Calculated properties

We ran PET-OMat-S (machine-learned potential) on a neutral V_Se center (next to 3 Ba, 2 Pb and 1 Sr) in Ba2SrPbSe4 in P2/m, No. 10 (32-atom supercell, referenced to the pure elements) and found that its formation energy is 3.55 eV.